Computed values

HSE gives AuCu2Sn3 (P63/mmc) a theoretical Eg of 0.00 eV. r²SCAN predicts that Si5Ge6C (#6) (at 1.5 GPa) has a lattice parameter a of 6.568 Å, a b of 3.801 Å, a c lattice constant of 9.291 Å, a mass per unit volume of 4.212 g cm⁻³, an average nearest-neighbor distance of 2.231 Å and a shortest C–neighbor distance in the first coordination shell of 1.956 Å. GGA-PBEsol gives PbFeBa2O6 (#225) (remark: not the ground state) a volume per atom of 13.7 Å³ per atom. LDA gives NiNbTa (#129) (remark: doubtful: it includes the strain energy of another functional's geometry) a formation energy from the elements of -0.14 eV/atom. SCAN gives In2B2P3As (#156) (remark: doubtful: it includes the strain energy of another functional's geometry) a formation energy from the elements of 0.03 eV/atom. PET-OMAD-S (machine-learned potential) predicts that AlScMgTe4 (#82) has a formation energy from the elements of -0.67 eV/atom. r²SCAN gives Co2YCaSi (#44) (on the lattice of CaYCo2Ga) a Debye temperature from elastic constants of 319.6 K. HSE gives BiCdBaNa (#129) a DOS within ~0.2 eV of EF of 0.310 states/eV per atom.